{"compound": "interstitial hydrogen segregated at the Ti5Si3(0001)/Si0.5Ge0.5(111) interface", "system": "impurity sheet density 1.88×10¹⁴ cm⁻²", "method": "r2SCAN", "remark": "an idealized interface; this method failed its lab check", "change in the conduction-band Schottky barrier with dopant segregation (doped − undoped) [eV]": -0.03}
{"compound": "H as an interstitial at the interface of C54-TiSi2(010) on Si(001)", "system": "1.35×10¹⁴ per cm²", "method": "r2SCAN", "remark": "an idealized interface; this method failed its lab check", "change in the conduction-band Schottky barrier with dopant segregation (doped − undoped) [eV]": -0.04}
{"compound": "Ti3SiC2(0001)/4H-SiC(0001) contact with B replacing Si at the interface", "system": "impurity sheet density 3.05×10¹⁴ cm⁻²", "method": "r2SCAN", "remark": "a lone dopant may differ; an idealized interface; this method failed its lab check on Si and Ge", "change in the conduction-band Schottky barrier with dopant segregation (doped − undoped) [eV]": -0.10}
{"compound": "Ge in place of Si at the interface of C54-TiSi2(010) on Si(001)", "system": "1.35×10¹⁴ per cm²", "method": "HSE06", "remark": "an idealized interface; the same calculation in r2SCAN failed its lab check", "change in the conduction-band Schottky barrier with dopant segregation (doped − undoped) [eV]": 0.00}
{"compound": "B-doped TiSi(010)/Si(110) interface (B on Si site)", "system": "impurity sheet density 1.59×10¹⁴ cm⁻²", "method": "r2SCAN", "remark": "an idealized interface; this method failed its lab check", "change in the conduction-band Schottky barrier with dopant segregation (doped − undoped) [eV]": 0.03}
{"compound": "Ge substituting for Ga at the As-terminated ErAs(001)/GaAs(001) interface", "system": "impurity sheet density 1.56×10¹⁴ cm⁻²", "method": "HSE06", "remark": "the Fermi level reaches a band edge; a coarse k-mesh; a lone dopant may differ; an idealized interface; the same calculation in r2SCAN failed its lab check on Si and Ge", "change in the conduction-band Schottky barrier with dopant segregation (doped − undoped) [eV]": -0.56}
{"compound": "Te impurity on the As site at the Ag(110)/GaAs(110) interface", "system": "impurity sheet density 2.2×10¹⁴ cm⁻²", "method": "HSE06", "remark": "a lone dopant may differ; an idealized interface; the same calculation in r2SCAN failed its lab check on Si and Ge", "change in the conduction-band Schottky barrier with dopant segregation (doped − undoped) [eV]": 0.00}
{"compound": "P in place of Si at the interface of Mo(110) on 4H-SiC(0001)", "system": "1.22×10¹⁴ per cm²", "method": "r2SCAN", "remark": "a lone dopant may differ; an idealized interface; this method failed its lab check on Si and Ge", "change in the conduction-band Schottky barrier with dopant segregation (doped − undoped) [eV]": -0.09}
{"compound": "Cu interstitial at the C49-TiSi2(021)/Si(110) interface", "system": "impurity sheet density 0.6×10¹⁴ cm⁻²", "method": "r2SCAN", "remark": "another sort of site lies lower; an idealized interface; this method failed its lab check", "change in the conduction-band Schottky barrier with dopant segregation (doped − undoped) [eV]": -0.05}
{"compound": "Sb in place of Si at the interface of NiSi(100) on Si(111)", "system": "0.65×10¹⁴ per cm²", "method": "r2SCAN", "remark": "an idealized interface; this method failed its lab check", "change in the conduction-band Schottky barrier with dopant segregation (doped − undoped) [eV]": 0.00}
{"compound": "Mg in place of In at the interface of TiN(001) on InP(001)", "system": "0.72×10¹⁴ per cm²", "method": "r2SCAN", "remark": "a nearly equal site gives another shift; the Fermi level reaches a band edge; an idealized interface; this method failed its lab check on Si and Ge", "change in the conduction-band Schottky barrier with dopant segregation (doped − undoped) [eV]": 0.40}
{"compound": "substitutional P on the Si site at the Ti(0001)/4H-SiC(0001) interface", "system": "impurity sheet density 0.76×10¹⁴ cm⁻²", "method": "r2SCAN", "remark": "an idealized interface; this method failed its lab check on Si and Ge", "change in the conduction-band Schottky barrier with dopant segregation (doped − undoped) [eV]": -0.09}
{"compound": "aluminum replacing germanium or silicon at the interface of CoSi2(001) on Si0.5Ge0.5(001)", "system": "impurity sheet density 1.62×10¹⁴ cm⁻²", "method": "r2SCAN", "remark": "an idealized interface; this method failed its lab check", "change in the conduction-band Schottky barrier with dopant segregation (doped − undoped) [eV]": 0.13}
{"compound": "O in place of As at the interface of Pt(001) on GaAs(001)", "system": "1.56×10¹⁴ per cm²", "method": "r2SCAN", "remark": "a lone dopant may differ; an idealized interface; this method failed its lab check on Si and Ge", "change in the conduction-band Schottky barrier with dopant segregation (doped − undoped) [eV]": -0.22}
{"compound": "NiSi2(111) contact to Si(111) in the type-A epitaxial orientation, with arsenic substituted for silicon at the interface", "system": "impurity sheet density 1.95×10¹⁴ cm⁻²", "method": "r2SCAN", "remark": "the Fermi level reaches a band edge; an idealized interface; this method failed its lab check", "change in the conduction-band Schottky barrier with dopant segregation (doped − undoped) [eV]": -0.50}
{"compound": "F interstitial at the TiSi(001)/Si(111) interface", "system": "impurity sheet density 1.95×10¹⁴ cm⁻²", "method": "HSE06", "remark": "another sort of site lies lower; an idealized interface; the same calculation in r2SCAN failed its lab check", "change in the conduction-band Schottky barrier with dopant segregation (doped − undoped) [eV]": -0.28}
{"compound": "O_i at the CoSi2(111)/Si(111) interface, type B", "system": "impurity sheet density 1.95×10¹⁴ cm⁻²", "method": "HSE06", "remark": "an idealized interface; the same calculation in r2SCAN failed its lab check", "change in the conduction-band Schottky barrier with dopant segregation (doped − undoped) [eV]": -0.07}
{"compound": "Zr_Ti substitutional defect at the Si(110)/C49-TiSi2(021) interface", "system": "impurity sheet density 0.6×10¹⁴ cm⁻²", "method": "r2SCAN", "remark": "an idealized interface; this method failed its lab check", "change in the conduction-band Schottky barrier with dopant segregation (doped − undoped) [eV]": -0.01}
{"compound": "Ge substituting for Ga at the NiAl(001)/GaAs(001) interface", "system": "impurity sheet density 0.78×10¹⁴ cm⁻²", "method": "r2SCAN", "remark": "an idealized interface; this method failed its lab check on Si and Ge", "change in the conduction-band Schottky barrier with dopant segregation (doped − undoped) [eV]": -0.20}
{"compound": "F interstitial at the C49-TiSi2(021)/Si(110) interface", "system": "impurity sheet density 1.19×10¹⁴ cm⁻²", "method": "r2SCAN", "remark": "another sort of site lies lower; an idealized interface; this method failed its lab check", "change in the conduction-band Schottky barrier with dopant segregation (doped − undoped) [eV]": -0.12}
{"compound": "interfacial boron impurity on silicon lattice sites, NiSi(001) on Si(001)", "system": "impurity sheet density 1.12×10¹⁴ cm⁻²", "method": "HSE06", "remark": "another sort of site lies lower; an idealized interface; the same calculation in r2SCAN failed its lab check", "change in the conduction-band Schottky barrier with dopant segregation (doped − undoped) [eV]": 0.01}
{"compound": "F interstitial at the NiSi/Si interface with NiSi(001) ∥ Si(001)", "system": "impurity sheet density 0.56×10¹⁴ cm⁻²", "method": "r2SCAN", "remark": "another sort of site lies lower; a nearly equal site gives another shift; an idealized interface; this method failed its lab check", "change in the conduction-band Schottky barrier with dopant segregation (doped − undoped) [eV]": 0.02}
{"compound": "N-doped MoSi2(110)/Si(111) interface (N on Si site)", "system": "impurity sheet density 1.95×10¹⁴ cm⁻²", "method": "r2SCAN", "remark": "another sort of site lies lower; an idealized interface; this method failed its lab check", "change in the conduction-band Schottky barrier with dopant segregation (doped − undoped) [eV]": 0.06}
{"compound": "substitutional Sb on the Si site at the C54-TiSi2(010)/Si(001) interface", "system": "impurity sheet density 1.35×10¹⁴ cm⁻²", "method": "r2SCAN", "remark": "an idealized interface; this method failed its lab check", "change in the conduction-band Schottky barrier with dopant segregation (doped − undoped) [eV]": -0.10}